A thin (110)-oriented layer of RuNi (about 9 Å thick ({100} on the underlying cubic axes), with W for the outermost Ru) was studied in PW91, where its work function φ equals 4.2 eV.